{"compound": "near-interface V_Si at the polar faces of 4H-SiC under nitrided SiO₂", "system": "3.2 Å into the 4H-SiC from interface 1, the Si face, (0001), of 4H-SiC against nitrided SiO2, at a site bonded to 4 C", "method": "TASK", "remark": "one site in one model; the defect moves or rebonds away from this site; its rebonding leaves an atom further out short of a bond; a broken-symmetry spin state; the same calculation in HSE06 missed its lab check", "Et − Ev (+1/0), 4H-SiC [eV]": 1.58}